{"formula": "hexagonal Hf3ZrBe2Ge2Te2", "sg": "P-6m2", "xc": "r²SCAN+rVV10", "density [g/cc]": 9.55, "signed distance to the hull of all other phases (positive above) [meV atom⁻¹]": 23, "atomisation energy per atom [eV/atom]": 5.45, "total density of states (TDOS) at EF [per eV per atom]": 0.11}
{"formula": "YGa3(BO3)3(OH)3", "sg": "R3", "xc": "DFT (r2SCAN)", "bulk modulus [GPa]": 147}
{"formula": "rhombohedral YBO3", "sg": "R-3c", "xc": "r²SCANh", "computed energy gap [eV]": 6.78}
{"formula": "hexagonal Sr3BiN", "sg": "P63/mmc", "xc": "r²SCAN+rVV10", "density [g/cc]": 5.64, "signed distance to the hull of all other phases (positive above) [meV atom⁻¹]": -170, "atomisation energy per atom [eV/atom]": 3.74}